Computed values

Crystal & Space group & Case & Method & Ionization potential (IP) [eV] \\
\hline
Zn3S2Se & Cmc21 & (110) surface, 11.3 Å film & PBEsol+D3(BJ) & 5.99 \\
Na2TiTeO6 & R-3 & (11-20) surface, 5.4 Å film & r²SCAN & 6.31 \\
(0 1 0)-oriented Mg2SSe surface & Pmmn & 16.0 Å thick layer & LDA & 5.08 \\
(11-20)-oriented MgCdHg3S5 surface & R3m & 8.3 Å thick layer & r2SCAN+D3(BJ) & 6.05 \\